Calculated properties

Calculations on B1 Cu4 Mg2 Sc2 [I4/mmm] with DFT-LDA yield a density of states within about 0.2 eV of the Fermi energy of 0.585 states/eV per atom.
Calculations on Co4ZrTaSi4 [Cmmm] (+1.6% biaxial strain in the (001) plane) with rev-vdW-DF2 yield a density of states within about 0.2 eV of the Fermi energy of 0.494 states/eV per atom, a ΔE vs. the undeformed cell of 8.681 meV per atom and an average of the two in-plane principal stresses (tension taken as positive) of 6.579 GPa.